DFT results

Compound & Case & Theory & Remark & Log10 of the rate constant of molecular desorption in s⁻¹ (150 °C) & Log10 of the rate constant of molecular desorption in s⁻¹ (250 °C) \\
\hline
amorphous HfO$_2$ with 6.7 OH per 100 Å² of surface & tetrakis(dimethylamido)hafnium adsorbed on a full inhibitor layer of butylamine (bound by BuNH2 + OH* → C4H10N* + H2O; 4.2 per nm²), A = 1.19 nm² per cell & transition-state theory on HSE06-D3(BJ)//r2SCAN+rVV10 & not checked against measurements; one patch of a glass that a learned potential made; with estimated vibrations & 11.1 & 12.7 \\